First-principles data

Formula; Functional; Remark; Result
interface between NbC and AlSb(001); r2SCAN with HSE06 band edges; "this method failed a lab check: a barrier's change between two contacts on one III–V crystal; this method failed a lab check: a barrier's change between two nitrides or other such compounds on Si or Ge"; "n-type SBH 0.808 eV; p-type SBH 0.763 eV"
amorphous Si0.6La0.4O1.8 on GaN; r2SCAN with hybrid band edges; "a learned potential made the glass; this method failed a lab check: barrier for electrons"; electron injection barrier 3.13 eV
Pt(111) deposited on YAlO3(001); r2SCAN+rVV10 with HSE06 band edges; -; n-type SBH 4.16 eV
Pnnm CuSe2(101) on P-4m2 CdZnTe2(100) [zincblende (110)], fit 4; r2SCAN+rVV10 with HSE06 band edges; this method failed a lab check: a barrier's change between two metals on one substrate; "n-type SBH 1.14 eV; p-type SBH 0.392 eV"
Mo(100)/Mg3NF3(100) stack; r2SCAN+rVV10 with HSE06 band edges; this method failed a lab check: a barrier's change between two metals on one substrate; "n-type SBH 1.84 eV; p-type SBH 3.64 eV"
Nb3B4(001)/BP(110) stack; r2SCAN+rVV10 with HSE06 band edges; this method failed a lab check: a barrier's change between two metals on one substrate; "n-type SBH 1.38 eV; p-type SBH 0.567 eV"
Ti3B4(001)/Na2Te(111) stack; r2SCAN+rVV10 with HSE06 band edges; this method failed a lab check: a barrier's change between two metals on one substrate; "n-type SBH -0.237 eV; p-type SBH 2.96 eV"
interface between Al and Ga2AsP(001); r2SCAN with HSE06 band edges; "this method failed a lab check: a barrier's change between two contacts on one III–V crystal; this method failed a lab check: a barrier's change between two nitrides or other such compounds on Si or Ge"; "n-type SBH 1.10 eV; p-type SBH 0.703 eV"
NbAs2(001)/rhombohedral MoS2(0001) stack; r2SCAN+rVV10 with HSE06 band edges; this method failed a lab check: a barrier's change between two metals on one substrate; "n-type SBH 0.474 eV; p-type SBH 0.936 eV"
Fd-3m YPt2(110) on Cmc21 ZrGeTe4(010); r2SCAN+rVV10 with HSE06 band edges; this method failed a lab check: a barrier's change between two metals on one substrate; "n-type SBH 0.100 eV; p-type SBH 0.538 eV"
interface between K and AlP(001); r2SCAN with HSE06 band edges; "this method failed a lab check: a barrier's change between two contacts on one III–V crystal; this method failed a lab check: a barrier's change between two nitrides or other such compounds on Si or Ge"; "n-type SBH 0.248 eV; p-type SBH 2.01 eV"
IrO2(100)/hexagonal MoTe2(0001) stack; r2SCAN+rVV10 with HSE06 band edges; this method failed a lab check: a barrier's change between two metals on one substrate; "n-type SBH 0.563 eV; p-type SBH 0.645 eV"
PtSn2(111)/SrMg2N2(0001) stack; r2SCAN+rVV10 with HSE06 band edges; this method failed a lab check: a barrier's change between two metals on one substrate; "n-type SBH 1.61 eV; p-type SBH 1.33 eV"
AlB2-type YSi2(10-10)/NaRhO2(10-14) stack, coincidence cell 2; r2SCAN+rVV10 with HSE06 band edges; this method failed a lab check: a barrier's change between two metals on one substrate; "n-type SBH 1.97 eV; p-type SBH 1.28 eV"
interface between NiSi2 and AlSb(110); r2SCAN with HSE06 band edges; "this method failed a lab check: a barrier's change between two contacts on one III–V crystal; this method failed a lab check: a barrier's change between two nitrides or other such compounds on Si or Ge"; "n-type SBH 0.910 eV; p-type SBH 0.661 eV"
CuTe(001)/FeS2(100) stack; r2SCAN+rVV10 with HSE06 band edges; this method failed a lab check: a barrier's change between two metals on one substrate; "n-type SBH 0.645 eV; p-type SBH 1.59 eV"
hexagonal C(0001)/BeSe(111)A stack, coincidence cell 2; r2SCAN+rVV10 with HSE06 band edges; this method failed a lab check: a barrier's change between two metals on one substrate; "n-type SBH 2.17 eV; p-type SBH 1.16 eV"
P4/mbm Ta3B2(110) on Pnnm In4Te3(010); r2SCAN+rVV10 with HSE06 band edges; this method failed a lab check: a barrier's change between two metals on one substrate; "n-type SBH 0.440 eV; p-type SBH 0.0261 eV"
Ta2AlC(0001)/Ag2SeO4(001) stack; r2SCAN+rVV10 with HSE06 band edges; this method failed a lab check: a barrier's change between two metals on one substrate; "n-type SBH 0.310 eV; p-type SBH 1.72 eV"
interface between Ca and Ge(111); r2SCAN with HSE06 band edges; -; "n-type SBH 0.632 eV; p-type SBH 0.0207 eV"
ZrPtGe(001)/ZnF2(110) stack; r2SCAN+rVV10 with HSE06 band edges; this method failed a lab check: a barrier's change between two metals on one substrate; "n-type SBH 0.515 eV; p-type SBH 5.64 eV"
PtSi(100)/Ge(111) stack; r2SCAN+rVV10 with HSE06 band edges; this method failed a lab check: a barrier's change between two metals on one substrate; "n-type SBH 0.812 eV; p-type SBH -0.141 eV"
interface between Ta and Cd2SeTe(001); r2SCAN with HSE06 band edges; "this method failed a lab check: a barrier's change between two contacts on one III–V crystal; this method failed a lab check: a barrier's change between two nitrides or other such compounds on Si or Ge"; "n-type SBH 0.243 eV; p-type SBH 0.854 eV"
RuO2(101)/Pr2O2Se(0001) stack; r2SCAN+rVV10 with HSE06 band edges; "this method failed a lab check: a barrier's change between two metals on one substrate; 4f levels left out"; "n-type SBH 2.25 eV; p-type SBH 0.748 eV"
MoP(10-10)/Cu2ZnSiS4(110) stack; r2SCAN+rVV10 with HSE06 band edges; this method failed a lab check: a barrier's change between two metals on one substrate; "n-type SBH 1.72 eV; p-type SBH 0.979 eV"
Nb3Ge(100)/Ta3I7(001) stack; r2SCAN+rVV10 with HSE06 band edges; this method failed a lab check: a barrier's change between two metals on one substrate; "n-type SBH 0.506 eV; p-type SBH 0.736 eV"
Ta4N5(001)/Xe(100) stack; r2SCAN+rVV10 with HSE06 band edges; this method failed a lab check: a barrier's change between two metals on one substrate; "n-type SBH 1.29 eV; p-type SBH 5.68 eV"
Fm-3m Ag(111) on P43212 ZnP2(001); r2SCAN+rVV10 with HSE06 band edges; this method failed a lab check: a barrier's change between two metals on one substrate; "n-type SBH 0.959 eV; p-type SBH 1.17 eV"
TiN(100)/GaGeTe(0001) stack; r2SCAN+rVV10 with HSE06 band edges; this method failed a lab check: a barrier's change between two metals on one substrate; "n-type SBH 0.00851 eV; p-type SBH 0.795 eV"
Ni(111)/ML MoSSe (Se side down) contact; r2SCAN+rVV10 with HSE06 band edges; this method failed a lab check: a barrier's change between two contacts, against spectra; "n-type SBH 0.926 eV; p-type SBH 1.02 eV"
Al(111)/KAuO2(011) stack, coincidence cell 2; r2SCAN+rVV10 with HSE06 band edges; this method failed a lab check: a barrier's change between two metals on one substrate; "n-type SBH 0.857 eV; p-type SBH 2.04 eV"
Mo2N(101)/CaF2(111) stack; r2SCAN+rVV10 with HSE06 band edges; this method failed a lab check: a barrier's change between two metals on one substrate; "n-type SBH 2.39 eV; p-type SBH 7.10 eV"